Calculations on the (011) surface of Zr3Cr2Ga6 in Pmmn (ending in half a plane of Cr over Ga) with DFT (r2SCAN) yield a work function of 4.28 eV.

With hybrid DFT (HSE06), we obtain for N_O in MgGe2O5 in No. 2 (site 2i at 0.41 0.2 0.0) (remark: further charges may be stable) a transition level above valence band (+3/+1) of 0.96 eV, a transition level below conduction band (+3/+1) of 3.70 eV, a transition level above valence band (+1/0) of 1.93 eV, a transition level below conduction band (+1/0) of 2.73 eV, a transition level above valence band (0/-1) of 2.46 eV and a transition level below conduction band (0/-1) of 2.20 eV.